Calculations on a C dangling bond back-bonded to three Si atoms near the interface of SiO2 on the polar (0001) and (000-1) faces of 4H-SiC (0.8 Å into the 4H-SiC from interface 2, the C face, (000-1), of 4H-SiC against SiO2, total charge 0, reaction: C-H + HCl → C-Cl + H2) with r²SCAN+rVV10 + transition-state theory with a kT/h prefactor (remark: one path at one site in one model; not checked against measurements) yield a log10(kf/s⁻¹) with zero-point energy correction at 125 °C of -63.4, a log10(kf/s⁻¹) with zero-point energy correction at 400 °C of -32.0, a base-10 logarithm of the reverse rate constant (s⁻¹) including zero-point energy at 125 °C of -35.9 and a base-10 logarithm of the reverse rate constant (s⁻¹) including zero-point energy at 400 °C of -15.7. With r²SCAN + transition-state theory with a kT/h prefactor, we obtain for normal O site near the interface of an amorphous HfO2 film on amorphous InGaZnO4 (5.7 Å into the amorphous HfO2 from interface 1, total charge +1, reaction: O-H → H on another O, sought towards the channel's middle) (remark: one path at one site in one model; an end point may not be fully relaxed; not checked against measurements) a log10(kf/s⁻¹) with zero-point energy correction at 125 °C of 6.8, a log10(kf/s⁻¹) with zero-point energy correction at 400 °C of 9.5, a base-10 logarithm of the reverse rate constant (s⁻¹) including zero-point energy at 125 °C of 9.8 and a base-10 logarithm of the reverse rate constant (s⁻¹) including zero-point energy at 400 °C of 11.3. With r²SCAN + transition-state theory with a kT/h prefactor, we obtain for an O vacancy near the interface of amorphous HfO2 on amorphous Al2O3 (0.9 Å into the amorphous HfO2 from interface 1, total charge +2, reaction: H in the O vacancy + H on a nearby anion → the vacancy + H2) (remark: one path at one site in one model; may include a change elsewhere in the stack; not checked against measurements) a log10(kf/s⁻¹) with zero-point energy correction at 125 °C of 0.3 and a log10(kf/s⁻¹) with zero-point energy correction at 400 °C of 5.7. Calculations on a regular Al-O bond near the interface of Al2O3 on As-terminated In0.5Ga0.5As(001) (1.0 Å into the amorphous Al2O3 from interface 1, the upper As-terminated (001) face of In0.5Ga0.5As against Al2O3, total charge 0, reaction: Al-O + H2 → Al-H + H-O) with r²SCAN + transition-state theory with a kT/h prefactor (remark: one path at one site in one model; the bonds that change differ from those named; not checked against measurements) yield a log10(kf/s⁻¹) with zero-point energy correction at 125 °C of -15.6, a log10(kf/s⁻¹) with zero-point energy correction at 400 °C of -3.7, a base-10 logarithm of the reverse rate constant (s⁻¹) including zero-point energy at 125 °C of 10.6 and a base-10 logarithm of the reverse rate constant (s⁻¹) including zero-point energy at 400 °C of 11.7. Calculations on a Si dangling bond (backed by three Si, a centre of the Pb family) near the interface of SiO2 on Si0.75Ge0.25(110) strained to Si (0.7 Å into the Si0.75Ge0.25 from interface 2, total charge 0, reaction: Si-H → bare Si + H in a nearby bond) with r²SCAN + transition-state theory with a kT/h prefactor (remark: one path at one site in one model; the same calculation in HSE06 missed its lab check) yield a log10(kf/s⁻¹) with zero-point energy correction at 125 °C of -19.6, a log10(kf/s⁻¹) with zero-point energy correction at 400 °C of -6.1, a base-10 logarithm of the reverse rate constant (s⁻¹) including zero-point energy at 125 °C of 5.1 and a base-10 logarithm of the reverse rate constant (s⁻¹) including zero-point energy at 400 °C of 8.5. Calculations on oxygen vacancy near the a-HfO2/a-InGa3Zn2O8 interface (2.6 Å into the amorphous InGa3Zn2O8 from interface 2, total charge +2, reaction: H in the O vacancy + H on a nearby anion → the vacancy + H2) with r²SCAN + transition-state theory with a kT/h prefactor (remark: one path at one site in one model; the reactants have a lower arrangement; not checked against measurements) yield a log10(kf/s⁻¹) with zero-point energy correction at 125 °C of 8.0 and a log10(kf/s⁻¹) with zero-point energy correction at 400 °C of 10.2. With r²SCAN + transition-state theory with a kT/h prefactor, we obtain for a Si dangling bond (backed by two Si and one O) near the interface of HfO2/SiO2 on Si(001) (0.6 Å into the Si from interface 1, the upper (001) face of Si against SiO2, total charge 0, reaction: Si-H + NH3 → Si-NH2 + H2) (remark: one path at one site in one model; an end point may not be fully relaxed; not checked against measurements) a log10(kf/s⁻¹) with zero-point energy correction at 125 °C of -3.7, a log10(kf/s⁻¹) with zero-point energy correction at 400 °C of 3.3, a base-10 logarithm of the reverse rate constant (s⁻¹) including zero-point energy at 125 °C of -6.2 and a base-10 logarithm of the reverse rate constant (s⁻¹) including zero-point energy at 400 °C of 1.8. Calculations on an N dangling bond (backed by three Ga) near the interface of SiO2 on the polar faces of GaN (1.0 Å into the GaN from interface 2, the N face, (000-1), of GaN against SiO2, total charge 0, reaction: N• + H2 → N-H + H) with r²SCAN+rVV10 + transition-state theory with a kT/h prefactor (remark: one path at one site in one model; the reactants have a lower arrangement; not checked against measurements) yield a log10(kf/s⁻¹) with zero-point energy correction at 125 °C of 9.4 and a log10(kf/s⁻¹) with zero-point energy correction at 400 °C of 11.1.